{"compound": "intermetallic Ru5Rh3", "space_group": "Im-3m", "method": "AM05", "DOS within ~0.2 eV of E_F [states/eV per atom]": 1.983, "spin polarization near the Fermi level [%]": -3.63, "largest single-site spin moment (m_max) [μB]": 0.251}